r2SCAN + SOC predicts that CB electrons in Ca₂VO₃(AsO₄) (Cm) (remark: The electrons are so heavy that they may hop rather than move in bands, which the calculation assumes) has a Seebeck coefficient α for a doping density of 1e+18/cm³ at 900 K of -866 μV K⁻¹, a Seebeck coefficient α for a doping density of 1e+19/cm³ at 900 K of -667 μV K⁻¹, a Seebeck coefficient α for a doping density of 1e+20/cm³ at 900 K of -469 μV K⁻¹ and a Seebeck coefficient α for a doping density of 1e+21/cm³ at 900 K of -268 μV K⁻¹.
r2SCAN + SOC gives holes in Na2Te2O7 (Imma) (remark: The holes are so heavy that they may hop rather than move in bands, which the calculation assumes) a Seebeck coefficient α for a doping density of 1e+18/cm³ at 900 K of 817 μV K⁻¹, a Seebeck coefficient α for a doping density of 1e+19/cm³ at 900 K of 624 μV K⁻¹, a Seebeck coefficient α for a doping density of 1e+20/cm³ at 900 K of 426 μV K⁻¹ and a Seebeck coefficient α for a doping density of 1e+21/cm³ at 900 K of 226 μV K⁻¹.
r2SCAN + SOC predicts that holes in CaThBr₆ (Pmma) has a Seebeck coefficient α for a doping density of 1e+18/cm³ at 900 K of 669 μV K⁻¹, a Seebeck coefficient α for a doping density of 1e+19/cm³ at 900 K of 471 μV K⁻¹, a Seebeck coefficient α for a doping density of 1e+20/cm³ at 900 K of 275 μV K⁻¹ and a Seebeck coefficient α for a doping density of 1e+21/cm³ at 900 K of 100 μV K⁻¹.
r2SCAN + SOC gives holes in NbCoSn (F-43m) (remark: The undoped crystal's own electrons and holes change the coefficient by 10 μV/K or more up to 10¹⁹ per cm³ at 900 K, and the second set's often at heavier doping and lower temperature too. Those values hang on the gap, and on giving electrons and holes the same relaxation time. HSE06 gives these bands a gap of 1.41 eV) a Seebeck coefficient α for a doping density of 1e+18/cm³ at 900 K of 442 μV K⁻¹, a Seebeck coefficient α for a doping density of 1e+19/cm³ at 900 K of 665 μV K⁻¹, a Seebeck coefficient α for a doping density of 1e+20/cm³ at 900 K of 478 μV K⁻¹ and a Seebeck coefficient α for a doping density of 1e+21/cm³ at 900 K of 282 μV K⁻¹.